First-principles data

When Ti$_{10}$ON in P$\bar{1}$ is calculated with DFT-HSE06, the electronic DOS in a window of about ±0.4 eV centered on the Fermi energy is 0.467 states/eV per atom.
When BeHg$_3$S$_4$ in P$\bar{4}$3m is calculated with WC, the hole eff. mass (directional harmonic avg.) is 0.872 m0.
When $\mathrm{Si_{Ti}}$ in 211 MAX phase Ti$_2$AlC (1-in-16 replacement) is calculated with DFT-PBEsol, the electronic DOS in a window of about ±0.4 eV centered on the Fermi energy is 0.399 states/eV per atom.
When the BaAu$_2$SiSe$_4$(001) surface in I222 (4.1 Å thick film) is calculated with PET-OMAD-S (machine-learned potential), the surface energy σ is 0.3 J m-2.
We ran DFT-HSE06 on $\mathrm{Sc_{La}}$ in CaLaFe$_2$O$_6$ in Pmn2$_1$ (1-in-4 replacement) (remark: doubtful: the cell isn't fully relaxed) and found that its electronic DOS in a window of about ±0.4 eV centered on the Fermi energy is 0.091 states/eV per atom, its spin polarization near the Fermi level is 100 %, its total magnetic moment per cell is 36 μB and its maximum site-projected spin moment is 3.904 μB.
When the (10-10) surface of InGa3Al2N6 in P31m (4.8 Å film) is calculated with DFT-HSE06, the mean NN distance is 1.852 Å, the distance between the top and bottom atomic planes of the slab is 3.553 Å and the separation of the closest pair of atoms is 1.782 Å.
We ran r2SCAN+SOC on TaNb2Mo9 in Immm (remark: doubtful: it includes the strain energy of another functional's geometry) and found that its E$_{form}$ is -0.1 eV per atom.
When W substituting for V in VRh in P4/mmm (1 in 16) is calculated with optB88-vdW, the electronic DOS in a window of about ±0.4 eV centered on the Fermi energy is 1.066 states/eV per atom.
We ran DFT-r2SCAN on RuCoNi$_3$Ag$_3$ in P1 (remark: doubtful) and found that its mixing energy relative to RuCo$_4$Ag$_3$ and RuNi$_4$Ag$_3$ in the Cm structure is 0.807 meV/atom.
When $\mathrm{F_{O}}$ in BaP$_2$O$_4$H$_4$ in Ccce (1-in-16 replacement) is calculated with rVV10, the substitution energy E$_{sub}$ is 1.5 eV.
We ran rVV10 on a freestanding sheet of Sb$_3$AsS$_6$ in Pmc2$_1$ (thickness 1 layer) and found that its cleaving energy is 0.5 J m-2.
We ran N12-SX on a (100) film of CaCu9Cd2 (about 8 Å thick, with Hg for the outermost Cd) and found that its work function is 4.2 eV.
When P substituting for N (site 3 of 5) in Hf3Nb4C2N5 in P1 (1 in 10) is calculated with DFT-r2SCAN (remark: doubtful: two programs disagree under PBEsol), the substitution energy E$_{sub}$ is 3.2 eV.
When $\mathrm{Ca_{Al}}$[0] in Ca$_5$Mg$_4$Al in P4/mmm (40-atom supercell) is calculated with DFT-r2SCAN, the average displacement of first-nearest-neighbor atoms away from the defect site is 0.199 Å and the maximum host-atom displacement is 0.244 Å.
We ran DFT-r2SCAN on $\mathrm{V_{Mn}}$[0] in MnAu$_5$Zn$_2$ in Pbam (32-atom supercell) and found that its electronic DOS in a window of about ±0.4 eV centered on the Fermi energy is 0.311 states/eV per atom, its spin polarization near the Fermi level is -7.41 %, its total magnetic moment per cell is 13 μB and its maximum site-projected spin moment is 4.258 μB.
We ran DFT-r2SCAN on the Th$_2$Ge(101) surface in I4/mcm (4.6 Å thick film) and found that its surface energy σ is 1.3 J m-2.